{"compound": "α-cristobalite SiO₂(101) at a hydroxyl coverage of 4.9 nm⁻² (one OH per silanol Si)", "system": "reaction O-AlBr2* + NH3 → O-AlBr(NH2)* + HBr (co-reactant's ligand exchange; following O-H* + AlBr3 → O-AlBr2* + HBr; the grafted Al is bonded to one O and one OH of the surface), 1.63 nm² cell", "method": "RPBE//r²SCAN+rVV10", "remark": "r2SCAN+rVV10 missed its lab check on barriers; a lower path may exist; the saddle covers only part of the step; the saddle may be that of another motion", "activation energy from the adsorbed state [eV]": 2.12, "transition-state energy relative to the separated reactants [eV]": 1.07}